ZrCr3Mo3P4 in P-6m2 by SevenNet-l3i5 (machine-learned potential) => Debye temperature Θ_D from the average sound velocity 414.4 K
ZnAuMg₆ in No. 139 by r2SCAN meta-GGA => density of states within about 0.2 eV of the Fermi energy 0.326 states/eV per atom
MnFe3Si8 in P4/mmm by r2SCAN meta-GGA (remark: doubtful: the cell isn't fully relaxed) => density of states within about 0.4 eV of the Fermi energy 0.360 states/eV per atom, DOS spin polarization near E_F 6.16 %, largest local magnetic moment (spin contribution) 0.640 Bohr magnetons
BiInHg₂Sr in No. 12 by PET-OMAD-S (machine-learned potential) => enthalpy of formation -0.4 eV/atom
AlCo₂Si₂ in No. 164, substitutional molybdenum impurity at the cobalt site (Mo_{Co}), 1 of 12 replaced by r2SCAN meta-GGA => cell length a 3.928 Å, lattice constant c 4.641 Å, average distance from the impurity site to the 11 nearest atoms 2.577 Å, change in average atomic volume 3.080 %
Zn₂Rh₄HfMg in No. 123, neutral hafnium vacancy (V_{Hf}), 32-atom supercell by DFT-LDA => density of states within about 0.4 eV of the Fermi energy 0.592 states/eV per atom
Cu₃Au₂ in No. 166 by HSE06 hybrid DFT => density of states within about 0.4 eV of the Fermi energy 0.231 states/eV per atom
SnInS2Br in P21/m, sheet, 1 layer by HSE06 hybrid DFT => electron affinity (EA) 4.1 eV
NaAg5As2S8 in Pm by PET-OMAD-S (machine-learned potential) => average volume per atom 22 Å^3/atom
Ir3Ni4 in I4/mmm, neutral Ir vacancy (next to 8 Ir and 4 Ni), 35-atom cell by r2SCAN meta-GGA => density of states within about 0.4 eV of the Fermi energy 1.470 states/eV per atom
Ga₃Cu₄Ca₂Si in No. 115, substitutional gold impurity at the copper site (Au_{Cu}) (site 1 of 3), with 25% gold by r2SCAN meta-GGA => cell length a 4.169 Å, lattice constant c 10.20 Å, average distance from the impurity site to the 4 nearest atoms 2.532 Å, change in average atomic volume 3.883 %
Ni₃Pt₄Co in No. 12 by HSE06 hybrid DFT => density of states within about 0.4 eV of the Fermi energy 0.305 states/eV per atom, DOS spin polarization near E_F -9.18 %, largest local magnetic moment (spin contribution) 2.228 Bohr magnetons